Computed values

Within hybrid DFT (HSE06), As6BGa4In (space group Pm, monoclinic) is found to have a median energy of the optical transitions of 4.778 eV.
TiZrS4 (space group C2/c) was studied in rev-vdW-DF2, where its median energy of the optical transitions equals 2.112 eV.
AlGaMgS3Se (space group Cm, monoclinic) was studied in rSCAN, where its median energy of the optical transitions equals 6.812 eV.
Within SG4, Ag2Se4ZnZr (space group Fmm2, orthorhombic) is found to have a median energy of the optical transitions of 3.716 eV.
Within PBE0, CsLi2Rb3Sb2 (space group Pm, monoclinic) is found to have a median energy of the optical transitions of 4.044 eV.
Be3Hg2Se3Te2 (space group Cm, monoclinic) was studied in hybrid DFT (HSE06), where its median energy of the optical transitions equals 5.360 eV.
Ga2GeO5 (space group Pnnm, orthorhombic) was studied in DFT (PBEsol), where its median energy of the optical transitions equals 9.615 eV.
Within DFT (r2SCAN), SiSn (space group P2_1, monoclinic) is found to have a median energy of the optical transitions of 2.406 eV and an energy of mixing from Si and Sn in the P43212 structure of 120.4 meV/atom.